Ga6Pt4Zr (#187) by r2SCAN => magnetic moment 0.00 μB/atom
stillwellite-type LBGO (#144) by r2SCAN => flatness of the equilibrium shape 1, share of the equilibrium shape on its main form of face 67 %, mean surface energy of the equilibrium shape 0.96 J/m², formation energy of a 5 nm particle -2.679 eV per atom
GaGeTe (R-3m) by r2SCAN+D4 => density 5.37 g/cm³, energy above competing phases -3 meV/atom [expt.: density 5.3 g/cm³ (rhombohedral, directly measured, below X-ray density)]
calcium monoaluminate (#63), (110) surface by r2SCAN => surface energy 0.95 J/m2